{"formula": "cubic diamond (carbon)", "case": "Be-vacancy complex, charge -2, spin 1, about C3v symmetry, nucleus: Be with 3 C at 1.73 Å, part of the defect, 2.32 Å from the atom with the most spin", "xc": "hybrid DFT (HSE06)", "smallest-magnitude principal ⁹Be hyperfine value [MHz]": 5.58, "middle in absolute value of the three ⁹Be principal hyperfine couplings [MHz]": 6.28, "⁹Be hyperfine tensor principal value of greatest absolute size [MHz]": 6.28}
{"formula": "4H-carborundum", "case": "Be dopant on a Si site complexed with a Be dopant on a Si site, 4H polytype, charge -1, spin 1/2, on the hexagonal site of Si and the hexagonal site of Si, about C1 symmetry, nucleus: Be with 3 C at 1.80 to 1.81 Å, part of the defect, 3.86 Å from the atom with the most spin", "xc": "hybrid DFT (HSE06)", "smallest-magnitude principal ⁹Be hyperfine value [MHz]": -0.20, "middle in absolute value of the three ⁹Be principal hyperfine couplings [MHz]": 0.26, "⁹Be hyperfine tensor principal value of greatest absolute size [MHz]": 0.42}